Simulation summary

Q: What does PBEsol give for a periodically ordered alloy containing 1 In_Ru per 16 Ru lattice sites in Ru [#194] (electrically neutral P$\bar{6}$m2 cell of Ru$_{15}$In, tensile test along [0001], fully relaxed apart from the imposed strain) (remark: not checked against measurements; earlier instabilities weren't tested; the pure host has one before its peak)?
A: The ideal tensile strength (first peak of the true stress) is 32.7 GPa, the engineering tensile strain at the peak stress is 12.5 % and the change in the ideal tensile strength from the pure host's is -31.3 %.

Q: What does TASK on r2SCAN geometries give for Al-doped CdTe (F-43m, 2.3×10²⁰ cm⁻³, 1.56% of Cd sites substituted) (ordered doping with neutral centers, lattice parameters constrained to undoped r2SCAN+rVV10 values, excluding spin-orbit coupling) (remark: not checked against measurements)?
A: The dopant scattering potential for electrons (rms matrix element times cell volume, between states 0.42 Å⁻¹ apart and 0.82 eV from the band edge) is 150 eV Å³.

Task: estimate the rev-vdW-DF2//r2SCAN+rVV10 result for the removal of one surface atom as SiF4(g) on 11.2 HF nm⁻² on initially bare 4H-SiC(11$\bar{2}$0) (lateral cell area of 1.07 nm²) (remark: not checked against measurements; a rebuilt layer, which a real surface needn't reach; an upper bound).
Answer: removal energy (at the easiest site found, with any ligands taken from the surface) 2.70 eV

Task: estimate the HSE06 result for the Sc-C pair ($\mathrm{Sc_{Hf}}$–$\mathrm{C_{O}}$) in ZrHfO$_4$ [#7] (polar orthorhombic phase, Hf and Zr in alternate (001) planes, charge +2, spin 1/2, on the O site with 1 Hf and 2 Zr at a mean 2.11 Å, about C1 symmetry, nucleus: O with 1 C at 1.36 Å, 1 Sc at 2.17 Å, 1 Hf at 2.21 Å and 1 Zr at 2.60 Å, 1.36 Å from the atom with the most spin).
Answer: principal ¹⁷O hyperfine value (smallest in size) 5.13 MHz, principal ¹⁷O hyperfine value (middle in size) 7.14 MHz, principal ¹⁷O hyperfine value (largest in size) -52.5 MHz and core-polarization part of the isotropic ¹⁷O hyperfine coupling 15.1 MHz

Q: What does DD-PBE0 on HSE06 geometries give for the vacancy-Sc pair ($\mathrm{Va_{O}}$–$\mathrm{Sc_{Hf}}$) in ferroelectric orthorhombic HfO$_2$ (charge +2, spin 1/2, on the O site with 3 Hf at a mean 2.10 Å, about C1 symmetry, nucleus: Hf with 7 O at 2.03 to 2.24 Å, 2.24 Å from the atom with the most spin) (remark: the electron may be partly the host's own)?
A: The net spin on the atom (in its Voronoi cell) is -0.012 electrons.

Q: What does rev-vdW-DF2 give for an ordered monolayer of the phosphonic acid C12H24F3O3P (R-PO(OH)2 → RPO3H* + ½ H2, R = 12,12,12-trifluorododecyl) on bare Ir(111) (3.93 molecules per nm², 1 per cell) (remark: this kind of calculation missed its lab check; such tilts were far too large)?
A: The tilt of the tails from the surface normal is 46 degrees.

Q: What does r2SCAN give for a Zn atom (neighbours O at 1.89, 1.93, 1.96 and 2.06 Å; nearest metal Zn at 2.68 Å; 2.51 Å from the defect) at interstitial H (charge +1; as a hydroxyl; nearest metals Zn at 2.3 Å, Zn at 2.5 Å, Zn at 2.5 Å, Zn at 2.5 Å and In at 2.6 Å) in amorphous In-Zn oxide (In:Zn = 1:3) (remark: such values missed their lab check; a learned potential made the glass)?
A: The quadrupole coupling C_Q of ⁶⁷Zn is 29.9 MHz and the field-gradient asymmetry η is 0.58.

Q: What does r2SCAN on r2SCAN+rVV10 geometries give for the reaction C=C + HBr → C(Br)-CH of one molecule with one C=C bond in hydrogenated amorphous carbon with 36 atomic percent hydrogen (simulated as C$_{96}$H$_{54}$) (search over bonds of this kind, lowest result) (remark: barely checked against measurements; the glass is a bond-switching model; probably about 0.2 eV too low, to judge by coupled cluster on molecules)?
A: The transition-state energy (relative to the free gas and the empty glass) is 0.72 eV.